{"compound": "GeSc2SeTe3", "space_group": "Imm2", "system": "(100) surface, 8.6 Å film", "method": "HSE06", "theoretical band gap [eV]": 0.99}
{"compound": "HfTi3O8", "space_group": "Cm", "system": "Sb substituting for Ti (site 3 of 3), 16.7% Sb", "method": "MS2", "total spin magnetic moment of the cell [μ_B]": 0.996, "largest local magnetic moment (spin contribution) [μ_B]": 0.249}